Computed values

Y2O3, F migration by the vacancy mechanism, bixbyite, on O's site, paired with a vacancy of O, charge +1 by RPA+ on r2SCAN's orbitals (remark: this method missed its lab check) => Em (3D) 2.12 eV
zinc-blende boron nitride, silicon diffusing interstitially, q=+2 by HSE06 => Em (3D) 4.44 eV
garnet YAG, copper diffusing interstitially, q=+1 by RPA+ on HSE06's orbitals (remark: this method missed its lab check) => Em (3D) 0.46 eV
rock-salt zirconium nitride, nitrogen-vacancy-assisted migration of nitrogen-site oxygen by r2SCAN => Em (3D) 3.55 eV, highest transition-state energy among solute hops 2.17 eV